First-principles data

orthorhombic Ac2FeN3 (Immm, no. 71) by HSE06 → calculated E_g^dir 1.00 eV, calculated E_g^SOC 0.68 eV
tetragonal BaMg2Tl2 (I4/mmm, no. 139) by r2SCAN → mean Bader atomic volume of barium 30.9 Å³, mean Bader atomic volume of magnesium 10.6 Å³, mean Bader atomic volume of thallium 49.4 Å³
cubic BiPt6Sc12 (Im-3, no. 204) by r2SCAN → absorptive part of the interband relative permittivity at 3 eV 12, absorptive part of the interband relative permittivity at 5 eV 9.1
monoclinic C14H10Br2Cu2N4 (P2_1/c, no. 14) by r²SCAN+rVV10 shifted to the HSE06 gap → static refractive index n(0) 2.17, high-frequency dielectric constant ε_∞ 4.70, refractive index n (λ = 589 nm) 2.91, long-wavelength Δn 0.606, Δn(589 nm) 1.423, E_onset (direct absorption, α = 1/μm) 1.90 eV